DFT results

non-crystalline In-Zn oxide of metal composition In:Zn = 1:3, O atom (bonded to 1 In and 3 Zn; 3.33 Å from the defect) at an O vacancy holding one H (charge -1; as H on metal; the missing O was bonded to 1 In and 3 Zn; nearest metals Zn at 1.5 Å, Zn at 2.0 Å, Zn at 2.1 Å, In at 2.1 Å and In at 3.5 Å) | LAK on r2SCAN geometries (remark: such values missed their lab check; a learned potential made the glass; it may ionize in a larger cell; metals trap two of the electrons, and in HSE06 such forms are almost never as stable as charge +1; the sign means little, as η is near 1) | C_Q (e²qQ/h) of ¹⁷O: 2.71 MHz
amorphous In-Ga-Zn-O (In:Ga:Zn = 1:3:2), O atom (bonded to 2 In, 1 Ga and 1 Zn; 2.72 Å from the defect) at an O vacancy holding one H (charge -1; as H on metal; the missing O was bonded to 2 In and 1 Ga; nearest metals In at 1.4 Å, In at 1.8 Å, Ga at 2.3 Å, Zn at 3.4 Å and Zn at 3.4 Å) | LAK on r2SCAN geometries (remark: such values missed their lab check; a learned potential made the glass; metals trap two of the electrons, and in HSE06 such forms are almost never as stable as charge +1) | C_Q (e²qQ/h) of ¹⁷O: -2.69 MHz
amorphous In-Ga-Zn-O (In:Ga:Zn = 2:3:1), O atom (bonded to 1 In, 1 Ga and 1 Zn; 3.46 Å from the defect) at interstitial H (charge -1; as a hydroxyl; nearest metals Zn at 2.5 Å, Ga at 2.6 Å, In at 2.8 Å, In at 2.9 Å and In at 3.0 Å) | r²SCAN (remark: such values missed their lab check; a learned potential made the glass; metals trap two of the electrons, and in HSE06 such forms are almost never as stable as charge +1; includes a lasting rearrangement of the glass) | C_Q (e²qQ/h) of ¹⁷O: 5.77 MHz | quadrupolar asymmetry parameter ηQ: 0.19
amorphous In-Ga-Zn-O (In:Ga:Zn = 5:1:3), O atom (bonded to 2 In, 1 Ga and 1 Zn at 1.86 to 2.26 Å), quenched, defect-free, sample ID 1 | LAK on r2SCAN geometries (remark: such values missed their lab check; a learned potential made the glass) | C_Q (e²qQ/h) of ¹⁷O: 2.58 MHz
amorphous-phase InGaZnO4, O atom (bonded to 1 In and 2 Ga; 3.58 Å from the defect) at interstitial H (charge +1; as a hydroxyl; nearest metals Zn at 2.2 Å, Ga at 2.3 Å, In at 2.4 Å, In at 2.6 Å and Zn at 2.7 Å) | r²SCAN (remark: such values missed their lab check; a learned potential made the glass) | C_Q (e²qQ/h) of ¹⁷O: 3.56 MHz | quadrupolar asymmetry parameter ηQ: 0.53
amorphous In-Ga-Zn-O (In:Ga:Zn = 4:1:1), O atom (bonded to 3 In and 1 Zn at 2.01 to 2.33 Å), quenched, defect-free, sample ID 3 | r2SCAN with semicore states (remark: such values missed their lab check; a learned potential made the glass) | C_Q (e²qQ/h) of ¹⁷O: 2.09 MHz
non-crystalline In-Zn oxide of metal composition In:Zn = 1:5, O atom (bonded to 4 Zn; 3.04 Å from the defect) at interstitial H (charge -1; as H on metal; nearest metals Zn at 1.7 Å, Zn at 1.9 Å, In at 2.5 Å, Zn at 2.6 Å and Zn at 2.7 Å) | LAK on r2SCAN geometries (remark: such values missed their lab check; a learned potential made the glass; usually not the lowest form at this charge; the sign means little, as η is near 1) | C_Q (e²qQ/h) of ¹⁷O: 2.18 MHz
amorphous In-Ga-Zn-O (In:Ga:Zn = 1:4:1), O atom (bonded to 1 In and 2 Ga at 1.83 to 2.15 Å), quenched, defect-free, sample ID 2 | HSE06 on r2SCAN geometries (remark: such values missed their lab check; a learned potential made the glass) | C_Q (e²qQ/h) of ¹⁷O: 5.11 MHz
amorphous In-Ga oxide (In:Ga = 1:1), O atom (of a hydroxyl; neighbours In at 2.26 Å (which has 6 O), In at 2.28 Å (5 O), In at 2.33 Å (6 O); H at 0.980 Å; 0.98 Å from the defect) at interstitial H (charge +1; as a hydroxyl; nearest metals In at 2.7 Å, In at 2.7 Å, Ga at 2.8 Å, In at 2.8 Å and In at 2.9 Å) | HSE06 on r2SCAN geometries (remark: such values missed their lab check; a learned potential made the glass; includes a lasting rearrangement of the glass) | C_Q (e²qQ/h) of ¹⁷O: -5.31 MHz | quadrupolar asymmetry parameter ηQ: 0.30
non-crystalline In-Ga oxide of metal composition In:Ga = 3:1, O atom (bonded to 2 In and 1 Ga; 3.12 Å from the defect) at an O vacancy (charge +2; the missing O was bonded to 3 In; nearest metals In at 2.3 Å, In at 2.5 Å, In at 2.6 Å, In at 2.6 Å and Ga at 3.5 Å) | LAK on r2SCAN geometries (remark: such values missed their lab check; a learned potential made the glass; the sign means little, as η is near 1) | C_Q (e²qQ/h) of ¹⁷O: -4.44 MHz
non-crystalline Ga-Zn oxide of metal composition Ga:Zn = 1:5, O atom (bonded to 1 Ga and 2 Zn; 2.93 Å from the defect) at interstitial H (charge -1; as a hydroxyl; nearest metals Ga at 2.4 Å, Zn at 2.5 Å, Zn at 2.5 Å, Zn at 2.6 Å and Zn at 3.0 Å) | r²SCAN (remark: such values missed their lab check; a learned potential made the glass; it may ionize in a larger cell; metals trap two of the electrons, and in HSE06 such forms are almost never as stable as charge +1; includes a lasting rearrangement of the glass) | C_Q (e²qQ/h) of ¹⁷O: 3.91 MHz | quadrupolar asymmetry parameter ηQ: 0.26
amorphous In-Ga-Zn-O (In:Ga:Zn = 2:1:1), O atom (bonded to 2 In and 2 Ga; 2.52 Å from the defect) at interstitial H (charge -1; as H on metal; nearest metals In at 1.9 Å, In at 2.0 Å, Ga at 3.2 Å, Ga at 3.3 Å and In at 3.3 Å) | r²SCAN (remark: such values missed their lab check; a learned potential made the glass; usually not the lowest form at this charge) | C_Q (e²qQ/h) of ¹⁷O: 4.22 MHz | quadrupolar asymmetry parameter ηQ: 0.71
amorphous In-Ga-Zn-O (In:Ga:Zn = 2:2:1), O atom (bonded to 4 In at 2.10 to 2.18 Å), quenched, defect-free, sample ID 5 | r²SCAN (remark: such values missed their lab check; a learned potential made the glass) | C_Q (e²qQ/h) of ¹⁷O: 3.46 MHz | quadrupolar asymmetry parameter ηQ: 0.70
amorphous Ga-Zn oxide (Ga:Zn = 5:1), O atom (bonded to 2 Ga and 1 Zn; 3.66 Å from the defect) at an O vacancy holding one H (charge -1; as H on metal; the missing O was bonded to 3 Ga; nearest metals Ga at 1.6 Å, Ga at 1.8 Å, Ga at 2.1 Å, Ga at 3.4 Å and Ga at 3.4 Å) | HSE06 on r2SCAN geometries (remark: such values missed their lab check; a learned potential made the glass; metals trap two of the electrons, and in HSE06 such forms are almost never as stable as charge +1) | C_Q (e²qQ/h) of ¹⁷O: 5.41 MHz
amorphous In-Ga-Zn-O (In:Ga:Zn = 4:2:3), O atom (neighbours Ga at 1.87 Å (which has 5 O), Zn at 1.97 Å (4 O), In at 2.11 Å (6 O); 3.07 Å from the defect) at an O vacancy (charge 0; the missing O was bonded to 1 In, 1 Ga and 1 Zn; nearest metals In at 1.4 Å, Zn at 1.9 Å, Zn at 2.7 Å, Ga at 3.1 Å and In at 3.4 Å) | r²SCAN (remark: such values missed their lab check; a learned potential made the glass) | C_Q (e²qQ/h) of ¹⁷O: 3.50 MHz | quadrupolar asymmetry parameter ηQ: 0.49
amorphous In-Ga-Zn-O (In:Ga:Zn = 1:3:6), O atom (bonded to 1 In, 1 Ga and 2 Zn at 1.84 to 2.34 Å), quenched, defect-free, sample ID 1 | LAK on r2SCAN geometries (remark: such values missed their lab check; a learned potential made the glass) | C_Q (e²qQ/h) of ¹⁷O: -3.32 MHz
amorphous In-Ga-Zn-O (In:Ga:Zn = 3:1:1), O atom (bonded to 4 In and 1 Zn; 2.93 Å from the defect) at an O vacancy holding one H (charge +1; as H on metal; the missing O was bonded to 2 In and 2 Zn; nearest metals Zn at 1.8 Å, In at 2.2 Å, Zn at 2.6 Å, In at 3.1 Å and Ga at 3.1 Å) | HSE06 on r2SCAN geometries (remark: such values missed their lab check; a learned potential made the glass) | C_Q (e²qQ/h) of ¹⁷O: 2.55 MHz
amorphous In-Ga-Zn-O (In:Ga:Zn = 10:1:1), O atom (bonded to 2 In and 1 Ga at 1.84 to 2.08 Å), quenched, defect-free, sample ID 4 | r²SCAN (remark: such values missed their lab check; a learned potential made the glass) | C_Q (e²qQ/h) of ¹⁷O: 5.89 MHz | quadrupolar asymmetry parameter ηQ: 0.31
amorphous In-Ga-Zn-O (In:Ga:Zn = 3:1:2), O atom (bonded to 1 Ga and 3 Zn at 1.95 to 2.07 Å), quenched, defect-free, sample ID 7 | r²SCAN (remark: such values missed their lab check; a learned potential made the glass) | C_Q (e²qQ/h) of ¹⁷O: -3.15 MHz | quadrupolar asymmetry parameter ηQ: 0.39
amorphous In-Ga-Zn-O (In:Ga:Zn = 2:1:2), O atom (bonded to 2 In, 1 Ga and 1 Zn; to 2 In and 1 Zn without the defect; 2.94 Å from the defect) at an O vacancy holding one H (charge -1; as H on metal; the missing O was bonded to 3 In; nearest metals In at 2.1 Å, In at 2.1 Å, In at 2.2 Å, Ga at 3.3 Å and In at 3.3 Å) | HSE06 on r2SCAN geometries (remark: such values missed their lab check; a learned potential made the glass; metals trap two of the electrons, and in HSE06 such forms are almost never as stable as charge +1) | C_Q (e²qQ/h) of ¹⁷O: -3.43 MHz
amorphous In-Ga-Zn-O (In:Ga:Zn = 1:1:2), O atom (bonded to 2 Ga and 1 Zn at 1.82 to 1.97 Å), quenched, defect-free, sample ID 5 | r²SCAN (remark: such values missed their lab check; a learned potential made the glass) | C_Q (e²qQ/h) of ¹⁷O: 5.81 MHz | quadrupolar asymmetry parameter ηQ: 0.25
amorphous In-Zn oxide (In:Zn = 1:2), O atom (bonded to 2 In and 2 Zn; 3.68 Å from the defect) at an O vacancy (charge +2; the missing O was bonded to 1 In and 3 Zn; nearest metals Zn at 2.0 Å, Zn at 2.2 Å, In at 2.4 Å, Zn at 2.7 Å and Zn at 3.3 Å) | HSE06 on r2SCAN geometries (remark: such values missed their lab check; a learned potential made the glass; includes a lasting rearrangement of the glass) | C_Q (e²qQ/h) of ¹⁷O: 2.17 MHz
amorphous In-Ga-Zn-O (In:Ga:Zn = 2:1:3), O atom (bonded to 3 In and 1 Zn; 2.79 Å from the defect) at an O vacancy holding two H (charge 0; as two H on metals; the missing O was bonded to 1 In and 2 Zn; nearest metals Zn at 2.2 Å, In at 2.2 Å, Zn at 2.4 Å, In at 2.9 Å and Zn at 3.2 Å) | r²SCAN (remark: such values missed their lab check; a learned potential made the glass) | C_Q (e²qQ/h) of ¹⁷O: 3.04 MHz | quadrupolar asymmetry parameter ηQ: 0.38
amorphous-phase In2O3, O atom (bonded to 3 In; 2.82 Å from the defect) at an O vacancy (charge 0; the missing O was bonded to 3 In; nearest metals In at 1.5 Å, In at 2.0 Å, In at 2.3 Å, In at 3.4 Å and In at 3.6 Å) | HSE06 on r2SCAN geometries (remark: such values missed their lab check; a learned potential made the glass; it may ionize in a larger cell) | C_Q (e²qQ/h) of ¹⁷O: 4.71 MHz